Computed values

In2ZnSiO6 (R-3) by DFT-PBEsol (remark: doubtful) -> reciprocal of the direction-averaged inverse hole effective mass 1.610 m0
O3Br, sheet by revPBE+D3(BJ) (remark: doubtful) -> reciprocal of the direction-averaged inverse hole effective mass 8.782 m0
SnAgNaCdSe4 (C2), P = 2 GPa by DFT-PBE (remark: doubtful) -> reciprocal of the direction-averaged inverse hole effective mass 0.665 m0
AlGa2Sc3N6 (Cm), under biaxial strain of +1.6% in the (100) plane, other dimensions fixed by DFT-r2SCAN -> reciprocal of the direction-averaged inverse hole effective mass 0.840 m0
lithium hydroxide (LiOH) (P4/nmm) by rev-vdW-DF2 -> reciprocal of the direction-averaged inverse hole effective mass 1.867 m0
m-zirconium dioxide, under biaxial strain of +3% in the (001) plane by DFT-PBEsol (remark: doubtful) -> reciprocal of the direction-averaged inverse hole effective mass 2.613 m0
Zr2LaNaO6 (I-42m), under biaxial strain of -1.5% in the (001) plane by DFT-PBE -> reciprocal of the direction-averaged inverse hole effective mass 1.221 m0, strain energy per atom 5.607 meV per atom, average in-plane stress (σxx + σyy)/2 (tensile > 0) -4.245 GPa
ordered Cd0.5Zn0.5Te (P3m1), under biaxial strain of +1% in the (0001) plane by DFT-r2SCAN -> reciprocal of the direction-averaged inverse hole effective mass 0.257 m0, strain energy per atom 1.437 meV per atom, average in-plane stress (σxx + σyy)/2 (tensile > 0) 0.798 GPa
BiCuO2 (P3m1), P = 8 GPa by DFT-PBE (remark: doubtful) -> reciprocal of the direction-averaged inverse hole effective mass 1.766 m0
AlB3P4 (P-43m) by DFT (LDA) -> reciprocal of the direction-averaged inverse hole effective mass 0.296 m0
Zn2Pb2TeSe3 (Fmm2) by DFT (LDA) -> reciprocal of the direction-averaged inverse hole effective mass 0.431 m0
Au3AgO2 (R-3m), under biaxial strain of +1.5% in the (0001) plane by revPBE -> reciprocal of the direction-averaged inverse hole effective mass 0.457 m0, strain energy per atom 1.933 meV per atom, average in-plane stress (σxx + σyy)/2 (tensile > 0) 0.902 GPa
TiVO4 (P21/m), -4.5% biaxial strain in the (100) plane, other dimensions held by DFT-PBE (remark: doubtful) -> reciprocal of the direction-averaged inverse hole effective mass 4.972 m0
Tl2ClI (Amm2) by DFT (LDA) -> reciprocal of the direction-averaged inverse hole effective mass 0.353 m0
AsTaCl8 (P2) by PBE+D3(BJ) (remark: doubtful) -> reciprocal of the direction-averaged inverse hole effective mass 2.099 m0
Mo4S5SeTe2 (Cm) by DFT-PBE (remark: doubtful) -> reciprocal of the direction-averaged inverse hole effective mass 1.432 m0
cesium germanium tribromide (CsGeBr3) (Pm-3m), in the CsSnBr3 lattice by DFT-PBE -> reciprocal of the direction-averaged inverse hole effective mass 0.165 m0
galena (lead(II) sulfide), +2.4% uniaxial deformation along [001] by GLLB-SC -> reciprocal of the direction-averaged inverse hole effective mass 0.181 m0 [measured: unstrained PbS (halite, Fm-3m): hole mass = 0.1 m_e (density-of-states)]
PbCsIClBr (Pmmm), shear strain of +4.5% between the [010] and [100] directions by DFT-PBE -> reciprocal of the direction-averaged inverse hole effective mass 0.185 m0, strain energy per atom 1.730 meV per atom, stress in shear 0.277 GPa
AlScLa2O6 (P4/mmm) by rSCAN -> reciprocal of the direction-averaged inverse hole effective mass 0.752 m0
MoSeTe (P63mc), at 4 GPa by MS2 -> reciprocal of the direction-averaged inverse hole effective mass 0.985 m0
Zr2TiHfO8 (P-42m), +3% uniaxial deformation along [001] by DFT-PBEsol (remark: doubtful) -> reciprocal of the direction-averaged inverse hole effective mass 2.709 m0
half-Heusler FeTaSb by DFT-PBE -> reciprocal of the direction-averaged inverse hole effective mass 0.957 m0, polycrystalline shear modulus in the Voigt-Reuss-Hill approximation 88.72 GPa, isotropic Young's modulus in the Voigt–Reuss–Hill (VRH) scheme 227.9 GPa, second-order elastic constant C11 327.9 GPa, second-order elastic constant C12 100.4 GPa
W4S7Se (Pm), +1% uniaxial strain along [010], other dimensions held by rev-vdW-DF2 -> reciprocal of the direction-averaged inverse hole effective mass 0.633 m0